Computed values

When In₂TlN₃O₆ [C2] is calculated with HSE06 (remark: doubtful: it includes the strain energy of another functional's geometry), the mixing enthalpy with respect to P3121 TlNO₂ and P3121 InNO₂ is -2.137 meV per atom. We ran rSCAN on InTl₂N₃O₆ [C2] (remark: doubtful: the cell and its end members may not have kept one structure) and found that its mixing enthalpy with respect to P3121 TlNO₂ and P3121 InNO₂ is -1.582 meV per atom.